According to r²SCAN, Nb8Pd (I4/mmm) has a reflectivity for light of wavelength 450 nm of 57 %, a reflectivity for light of wavelength 550 nm of 63 %, a reflectivity for light of wavelength 633 nm of 66 % and a reflectivity for light of wavelength 650 nm of 66 %.
At the r²SCAN level, MgRh₂Ga (#123) shows a reflectivity for light of wavelength 450 nm of 51 %, a reflectivity for light of wavelength 550 nm of 50 %, a reflectivity for light of wavelength 633 nm of 51 % and a reflectivity for light of wavelength 650 nm of 52 %.
According to r²SCAN, Y₂RuPtC (#123) has a reflectivity for light of wavelength 450 nm of 38 %, a reflectivity for light of wavelength 550 nm of 42 %, a reflectivity for light of wavelength 633 nm of 51 % and a reflectivity for light of wavelength 650 nm of 53 %.
At the r²SCAN level, HfNbAg (#129) shows a reflectivity for light of wavelength 450 nm of 56 %, a reflectivity for light of wavelength 550 nm of 57 %, a reflectivity for light of wavelength 633 nm of 53 % and a reflectivity for light of wavelength 650 nm of 53 %.
At the r²SCAN level, Sr₂MgGa₃Ge₄ (#115) shows a reflectivity for light of wavelength 450 nm of 57 %, a reflectivity for light of wavelength 550 nm of 52 %, a reflectivity for light of wavelength 633 nm of 48 % and a reflectivity for light of wavelength 650 nm of 48 %.
At the r²SCAN level, BaCa2Ag9 (R-3m) shows a reflectivity for light of wavelength 450 nm of 68 %, a reflectivity for light of wavelength 550 nm of 78 %, a reflectivity for light of wavelength 633 nm of 81 % and a reflectivity for light of wavelength 650 nm of 82 %.
According to r²SCAN, CuZn₂GaSe₄ (#160) has a reflectivity for light of wavelength 450 nm of 22 %, a reflectivity for light of wavelength 550 nm of 21 %, a reflectivity for light of wavelength 633 nm of 18 % and a reflectivity for light of wavelength 650 nm of 17 %.
According to r²SCAN, Ta5Mn4Ru (P4/mmm) has a reflectivity for light of wavelength 450 nm of 58 %, a reflectivity for light of wavelength 550 nm of 58 %, a reflectivity for light of wavelength 633 nm of 57 % and a reflectivity for light of wavelength 650 nm of 57 %.
According to r²SCAN, La₂MgNi₄Sn₃ (#115) has a reflectivity for light of wavelength 450 nm of 42 %, a reflectivity for light of wavelength 550 nm of 45 %, a reflectivity for light of wavelength 633 nm of 50 % and a reflectivity for light of wavelength 650 nm of 52 %.
At the r²SCAN level, La₂YAg₃ (#123) shows a reflectivity for light of wavelength 450 nm of 45 %, a reflectivity for light of wavelength 550 nm of 41 %, a reflectivity for light of wavelength 633 nm of 54 % and a reflectivity for light of wavelength 650 nm of 56 %.
At the r²SCAN level, Ni3Pt (P63/mmc) shows a reflectivity for light of wavelength 450 nm of 61 %, a reflectivity for light of wavelength 550 nm of 66 %, a reflectivity for light of wavelength 633 nm of 71 % and a reflectivity for light of wavelength 650 nm of 72 %.
At the r²SCAN level, La₃Pt₄Ga₄ (#71) shows a reflectivity for light of wavelength 450 nm of 47 %, a reflectivity for light of wavelength 550 nm of 49 %, a reflectivity for light of wavelength 633 nm of 53 % and a reflectivity for light of wavelength 650 nm of 55 %.
According to r²SCAN, La₂Rh₄PdSb₃ (#115) has a reflectivity for light of wavelength 450 nm of 43 %, a reflectivity for light of wavelength 550 nm of 46 %, a reflectivity for light of wavelength 633 nm of 50 % and a reflectivity for light of wavelength 650 nm of 50 %.
According to r²SCAN, Co2IrSi (F-43m) has a reflectivity for light of wavelength 450 nm of 56 %, a reflectivity for light of wavelength 550 nm of 51 %, a reflectivity for light of wavelength 633 nm of 45 % and a reflectivity for light of wavelength 650 nm of 44 %.
According to r²SCAN, Mg₈In₂Ga (#12) has a reflectivity for light of wavelength 450 nm of 86 %, a reflectivity for light of wavelength 550 nm of 86 %, a reflectivity for light of wavelength 633 nm of 86 % and a reflectivity for light of wavelength 650 nm of 86 %.
According to r²SCAN, orthorhombic TiNiSi (Pnma) has a reflectivity for light of wavelength 450 nm of 51 %, a reflectivity for light of wavelength 550 nm of 52 %, a reflectivity for light of wavelength 633 nm of 55 % and a reflectivity for light of wavelength 650 nm of 54 %.
According to r²SCAN, LaSc₂NiIr₂Sn₃ (#38) has a reflectivity for light of wavelength 450 nm of 52 %, a reflectivity for light of wavelength 550 nm of 51 %, a reflectivity for light of wavelength 633 nm of 50 % and a reflectivity for light of wavelength 650 nm of 51 %.
At the r²SCAN level, CaMgPdGa₂ (#44) shows a reflectivity for light of wavelength 450 nm of 55 %, a reflectivity for light of wavelength 550 nm of 60 %, a reflectivity for light of wavelength 633 nm of 64 % and a reflectivity for light of wavelength 650 nm of 65 %.
At the r²SCAN level, V₆NiSi (#200) shows a reflectivity for light of wavelength 450 nm of 61 %, a reflectivity for light of wavelength 550 nm of 65 %, a reflectivity for light of wavelength 633 nm of 68 % and a reflectivity for light of wavelength 650 nm of 68 %.
At the r²SCAN level, CoPd₃Pt₄ (#139) shows a reflectivity for light of wavelength 450 nm of 67 %, a reflectivity for light of wavelength 550 nm of 71 %, a reflectivity for light of wavelength 633 nm of 74 % and a reflectivity for light of wavelength 650 nm of 74 %.
According to r²SCAN, Sc6CoSb2 (P-62m) has a reflectivity for light of wavelength 450 nm of 40 %, a reflectivity for light of wavelength 550 nm of 42 %, a reflectivity for light of wavelength 633 nm of 46 % and a reflectivity for light of wavelength 650 nm of 46 %.
At the r²SCAN level, Pd₂Au₆Ga (#2) shows a reflectivity for light of wavelength 450 nm of 47 %, a reflectivity for light of wavelength 550 nm of 54 %, a reflectivity for light of wavelength 633 nm of 61 % and a reflectivity for light of wavelength 650 nm of 62 %.
At the r²SCAN level, CaRu2Ga3 (Cmcm) shows a reflectivity for light of wavelength 450 nm of 35 %, a reflectivity for light of wavelength 550 nm of 49 %, a reflectivity for light of wavelength 633 nm of 58 % and a reflectivity for light of wavelength 650 nm of 59 %.
At the r²SCAN+rVV10 level, SnSbAs (#156) shows a reflectivity for light of wavelength 450 nm of 89 %, a reflectivity for light of wavelength 550 nm of 90 %, a reflectivity for light of wavelength 633 nm of 90 % and a reflectivity for light of wavelength 650 nm of 90 %.
At the r²SCAN level, BaPd₂SbP (#139) shows a reflectivity for light of wavelength 450 nm of 36 %, a reflectivity for light of wavelength 550 nm of 39 %, a reflectivity for light of wavelength 633 nm of 41 % and a reflectivity for light of wavelength 650 nm of 42 %.
At the r²SCAN level, MgRh₆In₅ (#65) shows a reflectivity for light of wavelength 450 nm of 46 %, a reflectivity for light of wavelength 550 nm of 51 %, a reflectivity for light of wavelength 633 nm of 53 % and a reflectivity for light of wavelength 650 nm of 53 %.
At the r²SCAN+rVV10 level, CaLa₂ScBi₄ (#10) shows a reflectivity for light of wavelength 450 nm of 40 %, a reflectivity for light of wavelength 550 nm of 34 %, a reflectivity for light of wavelength 633 nm of 33 % and a reflectivity for light of wavelength 650 nm of 34 %.
According to r²SCAN, V5Mo2Ir (I4/mmm) has a reflectivity for light of wavelength 450 nm of 55 %, a reflectivity for light of wavelength 550 nm of 59 %, a reflectivity for light of wavelength 633 nm of 63 % and a reflectivity for light of wavelength 650 nm of 62 %.
According to r²SCAN+rVV10, YInBi₂ (#123) has a reflectivity for light of wavelength 450 nm of 59 %, a reflectivity for light of wavelength 550 nm of 65 %, a reflectivity for light of wavelength 633 nm of 68 % and a reflectivity for light of wavelength 650 nm of 68 %.
At the r²SCAN level, Sc₂Pt₃In (#164) shows a reflectivity for light of wavelength 450 nm of 28 %, a reflectivity for light of wavelength 550 nm of 48 %, a reflectivity for light of wavelength 633 nm of 67 % and a reflectivity for light of wavelength 650 nm of 70 %.
At the r²SCAN level, NiPdGe (#189) shows a reflectivity for light of wavelength 450 nm of 49 %, a reflectivity for light of wavelength 550 nm of 52 %, a reflectivity for light of wavelength 633 nm of 54 % and a reflectivity for light of wavelength 650 nm of 55 %.
According to r²SCAN, La2Mg6Sn3 (P-62m) has a reflectivity for light of wavelength 450 nm of 61 %, a reflectivity for light of wavelength 550 nm of 54 %, a reflectivity for light of wavelength 633 nm of 64 % and a reflectivity for light of wavelength 650 nm of 64 %.